DFT results

Q: What does PET-MAD-S 1.6 (machine-learned potential) give for InBSb2 in R3m?
A: The ΔHf is 0.3 eV/atom.

Task: estimate the DFT (PBE) result for ZnGeCS in Pmm2.
Answer: volume 16 Å³ per atom

Task: estimate the DFT (PBE) result for rhombohedral LaFeO3 in R-3c (no spin).
Answer: average DOS within approximately ±0.2 eV of the Fermi level 1.237 states/eV per atom and energy relative to the ferromagnetically initialized state 514.3 meV per Fe atom

Task: estimate the PET-MAD-S 1.6 (machine-learned potential) result for Hg6S2Se3Te in P3m1.
Answer: ΔHf -0.2 eV/atom

Q: What does HSE06 hybrid DFT give for Zr3SiO8 in R-3m?
A: The calculated smallest direct gap is 5.042 eV.

Measurements on unstrained ZnSiP2 (I-42d) find an electron mass of 0.11 m_e (300 K, Hall effect).
Task: estimate the WC result for ZnSiP2 in I-42d (on the lattice of ZnGeP2) (remark: doubtful).
Answer: effective mass of electrons 0.32 m_e

Task: estimate the r2SCAN meta-GGA result for chalcopyrite CuGaSe2.
Answer: lowest ω_opt(Γ) (< 0 if imaginary) 65.43 1/cm

Experiment gives InSe (R3m) a band gap of 1.25 eV (γ, single crystal, 298 K, PL peak energy, exfoliated multilayer flake about 20 nm thick, photoluminescence).
Q: What does DFT (PBEsol) give for 3R-InSe?
A: The calculated energy band gap is 0.2 eV.

Task: estimate the DFT (PBEsol) result for Ti2Ta2Ru5Ni in P4mm (-2.4% uniaxial strain along [100]).
Answer: net magnetization 0.1 μB per atom

Task: estimate the HSE06 hybrid DFT result for a sheet of SnZnSSe (+2% uniaxial strain in its plane, at right angles to a shortest lattice vector) (remark: doubtful).
Answer: E_vac − E_CBM 4.5 eV

Task: estimate the DFT (PBEsol) result for SnSiC2 in P3m1 (P3m1 order with 25% unlike pairs).
Answer: cell parameter a 3.322 Å, unit cell dimension c 10.93 Å, density ρ 5.430 g/cm³ and average nearest-neighbour interatomic distance 1.974 Å

Q: What does BLYP give for Ru3Co in Pmm2 (on the lattice of Ru3Rh)?
A: The average DOS within approximately ±0.2 eV of the Fermi level is 1.247 states/eV per atom, the ⟨vF⟩ is 3.328 10⁵ m/s, the near-EF spin polarization is -0.54 % and the maximum local spin moment is 1.024 Bohr magnetons.

Q: What does HSE06@PBE give for Y2Se3 in R-3m?
A: The calculated energy band gap is 2.4 eV.

Task: estimate the DFT (PBEsol) result for NbHf3O8 in P2/m.
Answer: ΔHf -3.4 eV/atom

Task: estimate the SCAN result for Pb2HfSnO6 in P4/mmm (remark: doubtful: it includes the strain energy of another functional's geometry).
Answer: ΔHf -2.2 eV/atom

Q: What does HSE06 hybrid DFT give for Cu2TaNbO6 in R3 (on the lattice of Na2TaNbO6)?
A: The calculated smallest direct gap is 2.444 eV.